DFT results

crystal  symmetry  theory  volume [Å³/atom]
AlNiMo  Imma, no. 74  PET-OMat-S (machine-learned potential)  13.2
BiSb7  R3m  PBEsol  30.7